Simulation summary

Within PW91, orthorhombic Mg3AsP (Cmme) (remark: doubtful: the cell and its end members may not have kept one structure) is found to have an energy relative to the composition-weighted average of Mg3P2 and Mg3As2 in their Pn-3m forms of 1.511 meV atom⁻¹.